DFT results

Calculations on lutetium-doped wurtzite Ga0.75Sc0.25N (8.33% of cation sites) (unstressed, one Ga32Sc12Lu4N48 SQS, +P to −P along the lowest unconstrained path located, 48 f.u. switched) with r²SCAN+rVV10 (remark: not checked against measurements) yield a ΔEsw (switching barrier) of 82.0 meV per formula unit. Calculations on polar orthorhombic (Pca21) ZrO2 with Sc on 6.25% of the cation sites and compensating vacancies on 1.56% of the O sites ((111) film at 0% biaxial strain, one quasi-random Zr30Sc2O63 cell, uniform polarization reversal through the tetragonal structure) with r²SCAN+rVV10 (remark: not checked against measurements) yield a ΔEsw (switching barrier) of 30.3 meV per formula unit, a total energy change on polarization reversal with the dopant configuration frozen of 4.3 meV per formula unit, a half of the polarisation reversal 2P_s along the c-axis of 49.6 μC/cm² and a spontaneous polarisation normal to the film surface, Ps,⊥ of 28.8 μC/cm². Calculations on HfO2:Be (Pca2₁, 9.38% cation-site substitution, 4.69% of O sites vacant for charge balance) (unstressed, one Hf29Be3O61 SQS, +P to −P along the lowest unconstrained path located, 32 f.u. switched) with PBEsol (remark: not checked against measurements; the polar phase is strongly distorted; a more distorted form of the stress-free polar phase is lower) yield a ΔEsw (switching barrier) of 39.2 meV per formula unit. Calculations on orthorhombic Pca2_1 HfO2 with La and Y on 6.25% and 6.25% of the cation sites and compensating V_O on 3.12% of the O sites (unstressed, one Hf28La2Y2O62 SQS, +P to −P along the lowest unconstrained path located, 32 f.u. switched) with PBEsol (remark: not checked against measurements) yield a ΔEsw (switching barrier) of 9.0 meV per formula unit. With PBEsol, we obtain for Pca2₁ ZrO2 with 6.25% Y on cation sites and 3.12% F on anion sites (unstressed, one Zr30Y2O62F2 SQS, +P to −P along the lowest unconstrained path located, 32 f.u. switched) (remark: not checked against measurements; its saddle is one of uniform reversal) a ΔEsw (switching barrier) of 39.5 meV per formula unit. Calculations on wurtzite Zn0.67Mg0.33O with Sr on 8.33% of the cation sites (stress-free, one quasi-random Zn28Mg16Sr4O48 cell, lowest unconstrained path found for polarization reversal in 48 formula units) with r2SCAN (remark: not checked against measurements) yield a ΔEsw (switching barrier) of 45.0 meV per formula unit. With HSE06 on r²SCAN+rVV10 geometries, we obtain for polar orthorhombic (Pca21) HfO2 (stress-free, lowest unconstrained path found for polarization reversal in 32 formula units) (remark: not checked against measurements) a ΔEsw (switching barrier) of 71.3 meV per formula unit. Calculations on scandium-doped wurtzite GaN (33.3% of cation sites) ((0001) film, -1% biaxial strain, Ga32Sc16N48 SQS cell, homogeneous polarization switching via the h-BN-like structure) with r²SCAN+rVV10 (remark: not checked against measurements) yield a ΔEsw (switching barrier) of 380.7 meV per formula unit and a total energy change on polarization reversal with the dopant configuration frozen of 0.6 meV per formula unit. Calculations on scandium-doped wurtzite GaN (41.7% of cation sites) (σ = 0, Ga28Sc20N48 SQS (one configuration), homogeneous P reversal, wurtzite → h-BN-like → inverted wurtzite) with LDA (remark: not checked against measurements) yield a ΔEsw (switching barrier) of 114.3 meV per formula unit and a total energy change on polarization reversal with the dopant configuration frozen of -1.6 meV per formula unit. Calculations on Hf0.5Zr0.5O2:Zn (Pca2₁, 3.12% cation-site substitution, 1.56% of O sites vacant for charge balance) (stress-free, one SQS (Zr16Hf15ZnO63), homogeneous switching, polar layers become spacers and spacers become polar) with HSE06 on r²SCAN+rVV10 geometries (remark: not checked against measurements; may be too low, as this method's own top may lie elsewhere; another path to the same state is lower) yield a ΔEsw (switching barrier) of 56.1 meV per formula unit. Calculations on ZrO2:Mg (Pca2₁, 3.12% cation-site substitution, 1.56% of O sites vacant for charge balance) ((111) film, εxx = εyy = 0%, single SQS cell (Zr31MgO63), lowest unconstrained switching pathway found, 32 f.u. switched) with LDA (remark: not checked against measurements; its saddle is one of uniform reversal) yield a ΔEsw (switching barrier) of 22.9 meV per formula unit. Calculations on lanthanum-doped wurtzite Al0.67Sc0.33N (16.7% of cation sites) ((0001) film, εxx = εyy = +3%, single SQS cell (Al24Sc16La8N48), lowest unconstrained switching pathway found, 48 f.u. switched) with PBEsol (remark: not checked against measurements) yield a ΔEsw (switching barrier) of 21.6 meV per formula unit. With LDA, we obtain for HfO2:Ca (Pca2₁, 3.12% cation-site substitution, 1.56% of O sites vacant for charge balance) (Hf31CaO63 SQS (one configuration), (111) film strained biaxially by +2%, collective polarization reversal, o-t-o path) (remark: not checked against measurements; the tetragonal structure is no minimum here, so the path may pass by others) a ΔEsw (switching barrier) of 43.7 meV per formula unit, a total energy change on polarization reversal with the dopant configuration frozen of 9.9 meV per formula unit and a half of the polarisation reversal 2P_s along the c-axis of 47.6 μC/cm². Calculations on wurtzite AlN with Ca on 8.33% of the cation sites and Ta on 4.17% of the cation sites (stress-free, one quasi-random Al42Ca4Ta2N48 cell, uniform polarization reversal through the layered hexagonal structure) with r2SCAN (remark: not checked against measurements) yield a ΔEsw (switching barrier) of 197.8 meV per formula unit, a total energy change on polarization reversal with the dopant configuration frozen of 3.6 meV per formula unit and a half of the polarisation reversal 2P_s along the c-axis of 125.6 μC/cm². Calculations on wurtzite-structure GaN (film orientation (0001), biaxial strain -3%, switching path: uniform, via layered hexagonal) with LDA (remark: not checked against measurements) yield a ΔEsw (switching barrier) of 717.5 meV per formula unit. Calculations on dysprosium-doped wurtzite AlN (16.7% of cation sites) (σ = 0, Al40Dy8N48 SQS (one configuration), homogeneous P reversal, wurtzite → h-BN-like → inverted wurtzite) with LDA (remark: not checked against measurements) yield a ΔEsw (switching barrier) of 204.7 meV per formula unit, a total energy change on polarization reversal with the dopant configuration frozen of 5.2 meV per formula unit and a half of the polarisation reversal 2P_s along the c-axis of 121.7 μC/cm². With HSE06 on r²SCAN+rVV10 geometries, we obtain for neodymium-doped wurtzite GaN (4.17% of cation sites) (unstressed, one Ga46Nd2N48 SQS, +P to −P along the lowest unconstrained path located, 48 f.u. switched) (remark: not checked against measurements) a ΔEsw (switching barrier) of 100.0 meV per formula unit. Calculations on HfO2:Dy (Pca2₁, 6.25% cation-site substitution, 1.56% of O sites vacant for charge balance) (stress-free, one Hf30Dy2O63 SQS, homogeneous ferroelectric reversal, oxygen shifting across the cation planes via the Pbcm phase) with HSE06 on r²SCAN+rVV10 geometries (remark: not checked against measurements) yield a ΔEsw (switching barrier) of 190.7 meV per formula unit. With LDA, we obtain for substoichiometric polar Pca2_1 Hf0.5Zr0.5O2 with uncompensated oxygen vacancies occupying 1.56% of the O sublattice (stress-free, one SQS (Hf16Zr16O63), homogeneous switching, polar layers become spacers and spacers become polar) (remark: not checked against measurements) a ΔEsw (switching barrier) of 56.5 meV per formula unit, a total energy change on polarization reversal with the dopant configuration frozen of 7.0 meV per formula unit and a half of the polarisation reversal 2P_s along the c-axis of 57.3 μC/cm². With r²SCAN+rVV10, we obtain for substoichiometric polar Pca2_1 Hf0.25Zr0.75O2 with uncompensated oxygen vacancies occupying 3.12% of the O sublattice (unstressed, one Zr24Hf8O62 SQS, uniform polarization inversion, polar → tetragonal → reversed polar) (remark: not checked against measurements) a ΔEsw (switching barrier) of 52.6 meV per formula unit, a total energy change on polarization reversal with the dopant configuration frozen of 0.9 meV per formula unit and a half of the polarisation reversal 2P_s along the c-axis of 55.6 μC/cm². With PBEsol, we obtain for ZrO2:Gd (Pca2₁, 6.25% cation-site substitution, 1.56% of O sites vacant for charge balance) ((001) film, εxx = εyy = -2%, single SQS cell (Zr30Gd2O63), lowest unconstrained switching pathway found, 32 f.u. switched) (remark: not checked against measurements) a ΔEsw (switching barrier) of 19.5 meV per formula unit. Calculations on gallium-doped wurtzite Al0.67Sc0.33N (16.7% of cation sites) ((0001) film, εxx = εyy = -3%, single SQS cell (Al24Sc16Ga8N48), lowest unconstrained switching pathway found, 48 f.u. switched) with r2SCAN (remark: not checked against measurements) yield a ΔEsw (switching barrier) of 75.0 meV per formula unit. Calculations on gadolinium-doped wurtzite GaN (16.7% of cation sites) ((0001) film, εxx = εyy = +3%, single SQS cell (Ga40Gd8N48), lowest unconstrained switching pathway found, 48 f.u. switched) with LDA (remark: not checked against measurements) yield a ΔEsw (switching barrier) of 75.8 meV per formula unit. Calculations on wurtzite Al0.83Sc0.17N with Y on 8.33% of the cation sites (stress-free, one quasi-random Al36Sc8Y4N48 cell, uniform polarization reversal through the layered hexagonal structure) with LDA (remark: not checked against measurements) yield a ΔEsw (switching barrier) of 110.9 meV per formula unit and a total energy change on polarization reversal with the dopant configuration frozen of 3.7 meV per formula unit.